DFT results

At the GGA-PBEsol level, CoCuSn2 in P-3m1 shows an a of 3.974 angstrom, a cell length c of 5.053 angstrom, a mass density of 8.646 g/cm³ and a mean nearest-neighbour (NN) spacing of 2.548 angstrom.
At the GGA-PBE level, Ce3HfO8 in P4/mmm (pressure: 4.5 GPa) shows an a of 3.757 angstrom, a cell length c of 10.70 angstrom, a mass density of 7.989 g/cm³, a mean nearest-neighbour (NN) spacing of 2.291 angstrom, a shortest O nearest-neighbour distance of 2.243 angstrom and a first-shell O bond distance (max.) of 2.753 angstrom.
At the GGA-PBEsol level, an isolated sheet of PbMnCl2I2 (biaxial strain ε_∥ = +2.4%) shows a VBM depth below vacuum of 5.9 eV.
According to WC, Ba2CaOsO6 in Fm-3m (pressure: 3 GPa) has a magnetization M of 0.2 μB per atom.
At the r²SCAN level, W2Ge in Ibam shows an average DOS within approximately ±0.4 eV of the Fermi level of 0.630 states/eV per atom.
According to GGA-PBE, ordered NiGe0.125Si0.875 in Pm has a calculated E_g of 0.0 eV.
At the DFT-LDA level, IrO2 in P42/mnm shows an average DOS within approximately ±0.2 eV of the Fermi level of 0.471 states/eV per atom.
According to DFT-LDA, HfNbCr2Al2C2 in P3m1 has an average DOS within approximately ±0.2 eV of the Fermi level of 0.505 states/eV per atom.
According to r2SCAN+rVV10, Lu2ScAlO6 in I4/m has an electron effective mass m* of 0.89 m₀.
At the HSEsol level, a sheet of Ge2PBr (-2% biaxial strain in its plane) shows a calculated E_g of 1.4 eV.
According to PBE0@PBE, HfSnS3Se in P3m1 has a calculated minimum vertical band gap of 2.868 eV.
At the r²SCAN level, KYCoO3 in Imm2 shows a magnetization M of 0.2 μB per atom.
According to LDA+U, CaF2 in Fm-3m has a Poisson's ratio from the Hill-averaged bulk and shear moduli of 0.300, a speed of sound (longitudinal, polycrystalline) of 6.950 km s⁻¹, a S-wave velocity of the polycrystalline material of 3.716 km s⁻¹ and a θ_D^el of 530.1 K. In experiments on it, the Poisson's ratio is 0.28 (fluorite), the longitudinal speed of sound is 6.68 km/s (fluorite, isotropic polycrystal average), the transverse speed of sound is 3.68 km/s (273.1 K, Hill average of single-crystal constants) and the Debye temperature is 474 K (representative value).
At the GGA-PBEsol level, BaSrHf2O6 in R3m (on the lattice of BaSrTi2O6) shows an orientationally averaged effective hole mass (harmonic average) of 0.548 m₀.
At the r²SCAN level, FeCoB2 in Pmc2_1 (remark: doubtful: it includes the strain energy of another functional's geometry) shows a formation energy from the elements of -0.2 eV atom⁻¹.
At the r²SCAN level, GaInO3 in R-3c (remark: doubtful: it includes the strain energy of another functional's geometry) shows a formation energy from the elements of -1.9 eV atom⁻¹.